Task: estimate the r2SCAN+rVV10 result for isolated Mg atom on a suspended pristine 1T-PtSe$_{2}$ monolayer (as adsorbed, periodic sheet model with 48 atoms).
Answer: E$_{HOMO}$ − E$_{vac}$ (atom side) -4.69 eV and ε$_{LUMO}$ relative to E$_{vac}$ on the atom's side -3.91 eV

Task: estimate the HSE06+rVV10 on r2SCAN+rVV10 geometries result for one Rh atom on free-standing pristine hexagonal bilayer SiO2 (where it lands, in a periodic sheet of 84 atoms).
Answer: E$_{HOMO}$ − E$_{vac}$ (atom side) -4.47 eV and ε$_{LUMO}$ relative to E$_{vac}$ on the atom's side -2.47 eV

Task: estimate the HSE06+rVV10 on r2SCAN+rVV10 geometries result for one Sb atom adsorbed on free-standing monolayer h-BN perforated by a six-atom (one-ring) hole (as adsorbed, periodic sheet model with 66 atoms).
Answer: E$_{HOMO}$ − E$_{vac}$ (atom side) -5.58 eV and ε$_{LUMO}$ relative to E$_{vac}$ on the atom's side -3.55 eV

Task: estimate the r2SCAN+rVV10 result for single Ru atom on free-standing ML 1T-HfSe$_{2}$ with a top-bottom Se vacancy pair at the shortest possible separation (as adsorbed, periodic sheet model with 46 atoms).
Answer: E$_{HOMO}$ − E$_{vac}$ (atom side) -5.86 eV and ε$_{LUMO}$ relative to E$_{vac}$ on the atom's side -4.78 eV

Task: estimate the HSE06+rVV10 on r2SCAN+rVV10 geometries result for isolated Cd atom on a suspended pristine 1H-MoSe$_{2}$ monolayer (as adsorbed, periodic sheet model with 81 atoms).
Answer: E$_{HOMO}$ − E$_{vac}$ (atom side) -5.60 eV and ε$_{LUMO}$ relative to E$_{vac}$ on the atom's side -3.86 eV

Q: What does HSE06+rVV10 on r2SCAN+rVV10 geometries give for Fe adatom on a free-standing 1T-PtSe$_{2}$ monolayer containing a single top-layer Se vacancy (adatom arriving from the upper side, at its relaxed position, 47-atom periodic layer)?
A: The E$_{HOMO}$ − E$_{vac}$ (atom side) is -5.91 eV and the ε$_{LUMO}$ relative to E$_{vac}$ on the atom's side is -4.45 eV.

Q: What does HSE06+rVV10 on r2SCAN+rVV10 geometries give for one Pd atom on free-standing monolayer 1H-MoSe2 with two neighbouring empty Se columns (where it lands, in a periodic sheet of 77 atoms)?
A: The E$_{HOMO}$ − E$_{vac}$ (atom side) is -5.60 eV and the ε$_{LUMO}$ relative to E$_{vac}$ on the atom's side is -4.63 eV.

Task: estimate the HSE06+rVV10 on r2SCAN+rVV10 geometries result for one Rh atom on free-standing monolayer 1H-MoS2 with three empty S columns about one ring (where it lands, in a periodic sheet of 75 atoms).
Answer: E$_{HOMO}$ − E$_{vac}$ (atom side) -5.98 eV and ε$_{LUMO}$ relative to E$_{vac}$ on the atom's side -5.15 eV

Q: What does HSE06+rVV10 on r2SCAN+rVV10 geometries give for isolated K atom on a suspended pristine 1T-HfSe$_{2}$ monolayer (as adsorbed, periodic sheet model with 48 atoms) (remark: the spin state depends on the k-mesh)?
A: The E$_{HOMO}$ − E$_{vac}$ (atom side) is -3.95 eV and the ε$_{LUMO}$ relative to E$_{vac}$ on the atom's side is -3.73 eV.

Task: estimate the r2SCAN+rVV10 result for free-standing pristine h-BN monolayer with one Y adatom (as adsorbed, periodic sheet model with 72 atoms).
Answer: E$_{HOMO}$ − E$_{vac}$ (atom side) -3.21 eV and ε$_{LUMO}$ relative to E$_{vac}$ on the atom's side -2.05 eV

Q: What does HSE06+rVV10 on r2SCAN+rVV10 geometries give for Y/1H-MoS$_{2}$ monolayer with one upper-face S monovacancy (one Y atom, no substrate) (adatom arriving from the upper side, at its relaxed position, 80-atom periodic layer)?
A: The E$_{HOMO}$ − E$_{vac}$ (atom side) is -5.30 eV and the ε$_{LUMO}$ relative to E$_{vac}$ on the atom's side is -4.29 eV.

Q: What does HSE06+rVV10 on r2SCAN+rVV10 geometries give for one Cr atom on free-standing monolayer 1T-PtS2 with one S vacancy in the upper face (where it lands from above, in a periodic sheet of 47 atoms)?
A: The E$_{HOMO}$ − E$_{vac}$ (atom side) is -5.98 eV and the ε$_{LUMO}$ relative to E$_{vac}$ on the atom's side is -5.28 eV.